DFT results

rhombohedral barium titanate, barium-site gadolinium / DFT-r2SCAN / distance from the Gd atom to its nearest neighbour, O (charge +1) 2.33 Å / displacement of the Gd atom from the lattice site (charge +1) 0.44 Å
monoclinic HfO2(-111) hydroxylated to 2.3 bridged and 2.3 terminal OH groups/nm², O atom (bonded to C and Ti) of intact adsorbed Ti(OMe)4, at a coverage of 0.76/nm² / HSE06 ΔSCF on r2SCAN+rVV10 geometries (remark: not checked against measurements; a bond of the surface opens) / core-level O 1s binding-energy shift (relative to O bonded to C and Ti in gaseous Ti(OMe)4) 0.58 eV
amorphous Ga-Zn oxide (Ga:Zn = 1:1), O atom (bonded to 2 Ga and 1 Zn; 3.54 Å from the defect) at an O vacancy with one H 2.5 Å away (charge -1; as H on metal; the missing O was bonded to 1 Ga and 2 Zn; the metals nearest to the vacant site are Ga at 1.6 Å, Zn at 1.7 Å, Zn at 2.2 Å, Ga at 2.9 Å and Ga at 3.3 Å) / DFT-r2SCAN (remark: not checked against measurements; a learned potential made the glass; metals trap two of the electrons; without the cell's charged background, about 0.2 eV higher per unit of positive charge; with the core hole its sign may differ) / initial-state O 1s binding-energy shift (relative to its element's mean in the defect-free film) -0.17 eV / initial-state O 1s binding-energy shift (relative to the same atom without the defect) -0.07 eV
OH-terminated amorphous SiO2 (4.1 OH nm⁻²), reaction (O)2ZrCl2* + H2O → (O)2ZrCl(OH)* + HCl (co-reactant's ligand exchange; following O-H* + ZrCl4 → O-ZrCl3* + HCl and then O-H* + O-ZrCl3* → (O)2ZrCl2* + HCl; the grafted Zr is bonded to two O and one OH of the surface), lateral cell size 1.45 nm² / RPBE//r2SCAN+rVV10 (remark: not checked against measurements; includes a rearrangement of the surface; one patch of a glass that a learned potential made) / adsorption energy before reaction (negative if bound) -0.89 eV